We ran r2SCAN meta-GGA on Ca₂PdAlO₆ (space group P2₁/c) and found that its electric field gradient Vzz at Ca is -2.29 ×10²¹ V/m², its asymmetry parameter η of the Ca EFG tensor is 0.58, its magnitude of e²qQ/h at the Ca site is 2.26 MHz, its position of the highest-frequency peak in the calcium NQR spectrum is 0.467 MHz, its electric field gradient Vzz at Al is -0.29 ×10²¹ V/m² and its asymmetry parameter η of the Al EFG tensor is 0.43. When CuNb(PO₄)₂ (space group P2₁/m) is calculated with r2SCAN meta-GGA, the electric field gradient Vzz at Cu is -5.50 ×10²¹ V/m², the asymmetry parameter η of the Cu EFG tensor is 0.14, the magnitude of e²qQ/h at the Cu site is 29.2 MHz, the position of the highest-frequency peak in the copper NQR spectrum is 14.7 MHz, the electric field gradient Vzz at Nb is 12.6 ×10²¹ V/m² and the asymmetry parameter η of the Nb EFG tensor is 0.33. When CsGdCoO₃ (space group Cmcm) is calculated with r²SCAN+U, the electric field gradient Vzz at Cs is 8.92 ×10²¹ V/m², the asymmetry parameter η of the Cs EFG tensor is 0.17, the magnitude of e²qQ/h at the Cs site is 0.740 MHz, the position of the highest-frequency peak in the cesium NQR spectrum is 0.158 MHz, the electric field gradient Vzz at Gd is 21.4 ×10²¹ V/m² and the asymmetry parameter η of the Gd EFG tensor is 0.61. We ran r2SCAN meta-GGA on C15 CaPt₂ and found that its electric field gradient Vzz at Ca is 0.00 ×10²¹ V/m². We ran r²SCAN+rVV10 on CsKSiSe2S (space group C2/m) and found that its electric field gradient Vzz at Cs is 4.64 ×10²¹ V/m², its asymmetry parameter η of the Cs EFG tensor is 0.92, its magnitude of e²qQ/h at the Cs site is 0.385 MHz, its position of the highest-frequency peak in the cesium NQR spectrum is 0.075 MHz, its electric field gradient Vzz at K is 0.83 ×10²¹ V/m² and its asymmetry parameter η of the K EFG tensor is 0.43. When ScFe₂Ge₂ (space group I4/mmm) is calculated with r2SCAN meta-GGA, the electric field gradient Vzz at Sc is -0.08 ×10²¹ V/m², the asymmetry parameter η of the Sc EFG tensor is 0.00, the magnitude of e²qQ/h at the Sc site is 0.402 MHz, the position of the highest-frequency peak in the scandium NQR spectrum is 0.086 MHz, the electric field gradient Vzz at Fe is 1.34 ×10²¹ V/m² and the asymmetry parameter η of the Fe EFG tensor is 0.00. When Sr3LuIrO6 (space group R-3c) is calculated with r2SCAN meta-GGA, the electric field gradient Vzz at Sr is 3.89 ×10²¹ V/m², the asymmetry parameter η of the Sr EFG tensor is 0.07, the magnitude of e²qQ/h at the Sr site is 28.7 MHz, the position of the highest-frequency peak in the strontium NQR spectrum is 4.78 MHz, the electric field gradient Vzz at Lu is -35.1 ×10²¹ V/m² and the asymmetry parameter η of the Lu EFG tensor is 0.00. We ran r2SCAN meta-GGA on HfTiZnAl (space group P4mm) and found that its electric field gradient Vzz at Al is -2.27 ×10²¹ V/m², its asymmetry parameter η of the Al EFG tensor is 0.00, its magnitude of e²qQ/h at the Al site is 8.06 MHz and its position of the highest-frequency peak in the aluminum NQR spectrum is 2.42 MHz. When BaIn₂Ga₄ (space group Immm) is calculated with r2SCAN meta-GGA, the electric field gradient Vzz at Ba is 0.65 ×10²¹ V/m², the asymmetry parameter η of the Ba EFG tensor is 0.56, the magnitude of e²qQ/h at the Ba site is 3.68 MHz, the position of the highest-frequency peak in the barium NQR spectrum is 1.93 MHz, the electric field gradient Vzz at In is -15.9 ×10²¹ V/m² and the asymmetry parameter η of the In EFG tensor is 0.31. When Ba₅SnGe₂ (space group I4/mcm) is calculated with r2SCAN meta-GGA, the electric field gradient Vzz at Sn is 1.56 ×10²¹ V/m², the asymmetry parameter η of the Sn EFG tensor is 0.00, the electric field gradient Vzz at Ge is 10.6 ×10²¹ V/m², the asymmetry parameter η of the Ge EFG tensor is 0.10, the magnitude of e²qQ/h at the Ge site is 50.4 MHz and the position of the highest-frequency peak in the germanium NQR spectrum is 8.39 MHz. We ran r²SCAN+rVV10 on AsP₂ (space group C2/m) and found that its electric field gradient Vzz at As is -12.9 ×10²¹ V/m², its asymmetry parameter η of the As EFG tensor is 0.53, its magnitude of e²qQ/h at the As site is 97.3 MHz and its position of the highest-frequency peak in the arsenic NQR spectrum is 50.9 MHz. When Sc8C3OSe3 (space group R-3m) is calculated with r2SCAN meta-GGA, the electric field gradient Vzz at C is -0.30 ×10²¹ V/m², the asymmetry parameter η of the C EFG tensor is 0.71, the electric field gradient Vzz at O is -0.77 ×10²¹ V/m², the asymmetry parameter η of the O EFG tensor is 0.00, the magnitude of e²qQ/h at the O site is 0.474 MHz and the position of the highest-frequency peak in the oxygen NQR spectrum is 0.142 MHz. We ran r2SCAN meta-GGA on NbV₃C₂ (space group Imma) and found that its electric field gradient Vzz at Nb is 11.3 ×10²¹ V/m², its asymmetry parameter η of the Nb EFG tensor is 0.94, its magnitude of e²qQ/h at the Nb site is 87.7 MHz and its position of the highest-frequency peak in the niobium NQR spectrum is 13.5 MHz. When pyrochlore Mn₂In₂O₇ is calculated with r²SCAN+U, the electric field gradient Vzz at Mn is 2.62 ×10²¹ V/m², the asymmetry parameter η of the Mn EFG tensor is 0.00, the magnitude of e²qQ/h at the Mn site is 20.9 MHz, the position of the highest-frequency peak in the manganese NQR spectrum is 6.27 MHz, the electric field gradient Vzz at In is -11.5 ×10²¹ V/m² and the asymmetry parameter η of the In EFG tensor is 0.00. When KCdBr₂F (space group P2₁/m) is calculated with r²SCAN+rVV10, the electric field gradient Vzz at F is 6.24 ×10²¹ V/m² and the asymmetry parameter η of the F EFG tensor is 0.13. When Ti3GeCN (space group P-3m1) is calculated with r2SCAN meta-GGA, the electric field gradient Vzz at Ge is -20.5 ×10²¹ V/m², the asymmetry parameter η of the Ge EFG tensor is 0.00, the magnitude of e²qQ/h at the Ge site is 97.2 MHz, the position of the highest-frequency peak in the germanium NQR spectrum is 16.2 MHz, the electric field gradient Vzz at C is 0.33 ×10²¹ V/m² and the asymmetry parameter η of the C EFG tensor is 0.00. When BNH₂Br₂ (space group Cmc2₁) is calculated with r²SCAN+rVV10, the electric field gradient Vzz at B is -0.51 ×10²¹ V/m², the asymmetry parameter η of the B EFG tensor is 0.78, the magnitude of e²qQ/h at the B site is 0.503 MHz, the position of the highest-frequency peak in the boron NQR spectrum is 0.276 MHz, the electric field gradient Vzz at N is 1.10 ×10²¹ V/m² and the asymmetry parameter η of the N EFG tensor is 0.93. When Cu₅Zn₂Ge (space group I4/mmm) is calculated with r2SCAN meta-GGA, the electric field gradient Vzz at Zn is -0.16 ×10²¹ V/m², the asymmetry parameter η of the Zn EFG tensor is 0.00, the magnitude of e²qQ/h at the Zn site is 0.479 MHz, the position of the highest-frequency peak in the zinc NQR spectrum is 0.144 MHz, the electric field gradient Vzz at Ge is 2.03 ×10²¹ V/m² and the asymmetry parameter η of the Ge EFG tensor is 0.00. When WTe3SeBr (space group P-1) is calculated with r²SCAN+rVV10, the electric field gradient Vzz at W is 6.40 ×10²¹ V/m², the asymmetry parameter η of the W EFG tensor is 0.81, the electric field gradient Vzz at Se is 11.9 ×10²¹ V/m², the asymmetry parameter η of the Se EFG tensor is 0.11, the electric field gradient Vzz at Br is 27.3 ×10²¹ V/m² and the asymmetry parameter η of the Br EFG tensor is 0.40. When Ba₅Mg (space group P4/mmm) is calculated with r2SCAN meta-GGA, the electric field gradient Vzz at Mg is 0.32 ×10²¹ V/m², the asymmetry parameter η of the Mg EFG tensor is 0.00, the magnitude of e²qQ/h at the Mg site is 1.53 MHz and the position of the highest-frequency peak in the magnesium NQR spectrum is 0.460 MHz. We ran r2SCAN meta-GGA on PbErCuSe₃ (space group Pnma) and found that its electric field gradient Vzz at Pb is -6.16 ×10²¹ V/m², its asymmetry parameter η of the Pb EFG tensor is 0.12, its electric field gradient Vzz at Cu is -1.36 ×10²¹ V/m², its asymmetry parameter η of the Cu EFG tensor is 0.34, its magnitude of e²qQ/h at the Cu site is 7.25 MHz and its position of the highest-frequency peak in the copper NQR spectrum is 3.69 MHz. We ran r2SCAN meta-GGA on TlCu₆S₄ (space group I4/mmm) and found that its electric field gradient Vzz at Tl is -0.15 ×10²¹ V/m² and its asymmetry parameter η of the Tl EFG tensor is 0.00. We ran r2SCAN meta-GGA on NiPdPtCu (space group I-4m2) and found that its electric field gradient Vzz at Ni is 4.57 ×10²¹ V/m², its asymmetry parameter η of the Ni EFG tensor is 0.00, its magnitude of e²qQ/h at the Ni site is 17.9 MHz, its position of the highest-frequency peak in the nickel NQR spectrum is 8.95 MHz, its electric field gradient Vzz at Pd is 2.79 ×10²¹ V/m² and its asymmetry parameter η of the Pd EFG tensor is 0.00. We ran r²SCAN+rVV10 on Ag₂CuSiTe₄ (space group I4̄) and found that its electric field gradient Vzz at Te is 38.4 ×10²¹ V/m² and its asymmetry parameter η of the Te EFG tensor is 0.07.